Computed values

compound, system, theory, remark, E_form(q = +1) with respect to the H-passivated site [eV], E_form(q = 0) with respect to the H-passivated site [eV], E_form(q = -1) with respect to the H-passivated site [eV]
interface between SiO2 and Si(001) in model 2, "Si dangling bond (backed by three Si, a model of the Pb1 centre) near the interface, 1.1 Å into the Si from interface 2, Fermi level at the VBM of Si, against H2 molecules", DFT-HSE06, one site in one model; not checked against measurements, 0.98, 1.04, 2.16